{"compound": "SiGe (F-43m) at a substitutional O doping level of 3.7×10²⁰ cm⁻³ (Si-site dopant fraction x = 1.56%)", "system": "alloy with chemical order, periodic uncharged dopants, r2SCAN-optimized lattice of the undoped material, site-symmetry group 3m, spin-orbit effects ignored", "method": "r2SCAN meta-GGA", "remark": "not checked against measurements; another form is close in energy, and other methods may prefer it; other states lie between the host-like edges", "calculated shift in bandgap energy from the undoped to the doped crystal (host-like band edges) [eV]": 0.111}
{"compound": "Pd", "space_group": "Fm-3m", "system": "interstitial F, under 1 bar each of HF and H2, if no compound forms", "method": "RPBE on rescaled r2SCAN geometries", "remark": "not checked against measurements; run without spin, though r2SCAN would give the crystal moments", "base-10 logarithm of the solid solubility of fluorine at 100 °C in atoms per matrix atom": -58.4, "base-10 logarithm of the solid solubility of fluorine at 400 °C in atoms per matrix atom": -34.3, "base-10 logarithm of the solid solubility of fluorine at 800 °C in atoms per matrix atom": -23.0}
{"compound": "atomic P on the Mo/Si-terminated tetragonal MoSi2(110) surface", "system": "P at its most stable site, 1.9 atoms/nm²", "method": "RPBE on rescaled rev-vdW-DF2 geometries", "remark": "the same calculation in rev-vdW-DF2 missed its lab check on pure metals", "adsorption energy of P relative to gas-phase PH3 − 3/2 H2 (negative = exothermic) [eV]": -1.35}
{"compound": "a Si dangling bond (backed by two Si and one O) near the interface of HfSiO4 on Si(001)", "system": "0.7 Å into the Si from interface 1, the upper (001) face of Si against HfSiO4, total charge 0, reaction: Si-H → H in one of that atom's back bonds", "method": "RPBE", "remark": "one path at one site in one model; the same calculation in HSE06 missed its lab check", "forward activation energy [eV]": 1.85}
{"compound": "substitutional Ti on the Si sublattice at the Σ9 (221)[1-10] symmetric tilt boundary of CaF2-type CoSi2", "system": "1.27 nm² per solute atom", "method": "RPBE", "remark": "not checked against measurements; the solute relaxes over 1 Å off that site", "minimum segregation energy over all sites, relative to a substitutional site in bulk CoSi2 (negative if bound) [eV]": -1.22}
{"compound": "α-Al2O3", "space_group": "R-3c", "system": "Hg on Al's site, charge +2, spin 1/2, about C1 symmetry, nucleus: O with 3 Al at 1.84 to 1.96 Å and 1 Hg at 2.10 Å, 4.22 Å from the atom with the most spin", "method": "HSE06 hybrid DFT", "¹⁷O Fermi contact term [MHz]": -40.3, "anisotropic ¹⁷O hyperfine coupling constant b (A∥ = a + 2b) [MHz]": -44.0, "¹⁷O quadrupolar coupling constant C_Q [MHz]": -5.80, "EFG asymmetry parameter η": 0.51, "net spin within the atom's Voronoi cell [electrons]": 0.250, "s-orbital spin population in the atom's PAW sphere [electrons]": 0.007}
{"compound": "hydroxylated HfO2 (monoclinic) (-111), 2.3 terminal + 2.3 bridging OH/nm^2", "system": "reaction O-H* + Sb(OEt)3 → O-Sb(OEt)2* + EtOH (first ligand exchange), cell cross-section 1.31 nm² parallel to the surface", "method": "transition-state theory on ωB97M-V//r2SCAN+rVV10", "remark": "r2SCAN+rVV10 missed its lab check on barriers; crowded by its periodic images; other bonds change too; the products lie above the transition state; the saddle may be that of another motion", "base-10 logarithm of the rate constant (s⁻¹) at 100 °C, with the adsorbed state as the initial state": 7.0, "base-10 logarithm of the rate constant (s⁻¹) at 200 °C, with the adsorbed state as the initial state": 8.4, "base-10 logarithm of the rate constant (s⁻¹) at 300 °C, with the adsorbed state as the initial state": 9.3, "base-10 logarithm of the rate constant (s⁻¹) at 400 °C, with the adsorbed state as the initial state": 10.0}
{"compound": "MgZn3Se4", "space_group": "P-43m", "system": "interstitial molybdenum atom (Mo_i), ordered alloy", "method": "r2SCAN with HSE06 band edges", "remark": "a lower state may be missing", "ZPL for capture of a valence-band hole (initial charge state +1) [eV]": 1.47, "E_rel (h⁺ capture at q = +1) [eV]": 0.33, "average phonon energy ⟨ħω⟩ for hole trapping at a defect of charge +1 [meV]": 23, "lower bound on the Huang–Rhys factor S for hole capture in charge state +1": 14.0, "classical NMP hole-capture barrier (initial charge state +1) [eV]": 1.00, "emission FWHM at 300 K for hole capture in charge state +1 [eV]": 0.32}